Simulation summary

[r2SCAN ΔSCF on r2SCAN+rVV10 geometries] (0001) surface of β-Si3N4 with NH2 and NH coverages of 6.0 and 6.0 nm⁻², Ta atom (in C8H21N3Ta; bonded to 3 N, and to N of the surface) of the adsorbed product of the step N-Ta(NtBu)(NEt2)2* + NH3 → N-Ta(NtBu)(NH2)(NEt2)* + HNEt2 (earlier: Ta(NtBu)(NEt2)3 binds at N-H and loses NEt2 as HNEt2), surface coverage 0.67 nm⁻² (remark: not checked against measurements; the product may have lower forms; less sure for a transition metal in a compound): core-level Ta 4f7/2 binding-energy shift (relative to Ta bonded to 4 N in gaseous Ta(NtBu)(NEt2)3) = -0.41 eV, initial-state part of the Ta 4f7/2 shift (relative to Ta bonded to 4 N in gaseous Ta(NtBu)(NEt2)3) = 0.20 eV, final-state (screening) part of the Ta 4f7/2 shift (relative to Ta bonded to 4 N in gaseous Ta(NtBu)(NEt2)3) = -0.61 eV
[RPBE ΔSCF on r2SCAN+rVV10 geometries] TaN(100) (cubic, clean, distorted), surface Ta atom (bonded to 5 N, and to Cl and W of the adsorbate; 0.4 Å below the adsorbate-free surface's top heavy atom; one of 2 alike) beside intact adsorbed WCl5, surface coverage 0.65 nm⁻² (remark: its lab check passed, but had no case like this; the thin slab distorts; the surface is metastable, as it has a lower form; the slab is probably too thin, so it may be 0.4 eV off): core-level Ta 4f7/2 binding-energy shift (relative to the substrate's own line) = -0.02 eV
[PBEsol ΔSCF on r2SCAN+rVV10 geometries] hydroxylated α-Al2O3(0001), with 15.3 bridging OH per nm², Ta atom (bonded to 5 O, and to O of the surface) of intact adsorbed Ta(OEt)5, coverage 0.73 per nm² (remark: not checked against measurements; less sure for a transition metal in a compound): core-level Ta 4f7/2 binding-energy shift (relative to Ta bonded to 5 O in gaseous Ta(OEt)5) = -0.62 eV
[r2SCAN ΔSCF on r2SCAN+rVV10 geometries] fluorinated wurtzite ZnO(10-10) with 11.9 F per nm², Ta atom (in Cl4Ta; bonded to 4 Cl, and to O and F of the surface) of reacted TaCl5 (split into Cl4Ta (on F, O and Zn) and Cl (on Zn)), surface coverage 0.75 nm⁻² (remark: not checked against measurements; the surface is metastable, as it has a lower form; other products may be lower; less sure, as electrons probably drifted into a level that the hole pulls down; functionals disagree widely; less sure for a transition metal in a compound): core-level Ta 4f7/2 binding-energy shift (relative to Ta bonded to 5 Cl in gaseous TaCl5) = -0.02 eV, final-state (screening) part of the Ta 4f7/2 shift (relative to Ta bonded to 5 Cl in gaseous TaCl5) = -1.30 eV